Computed values

Calculations on GaAl2SbAs2 (Imm2) with r2SCAN yield an isotropic aggregate VS of 3.062 km/s and a Debye temperature from elastic constants of 346.7 K.
Calculations on rhombohedral LaTiN₂ (R3̄m, #166) with r²SCAN-L yield a ΔHf of -1.53 eV atom⁻¹.
With LDA, we obtain for Sn2PbSiO8 (C2/m) a conduction-band effective mass of 0.20 m_e.
With r2SCAN, we obtain for Zn2SnGeN4 (I-4) (-0.5% uniaxial strain along [001]) a volume of 12.4 A^3/atom.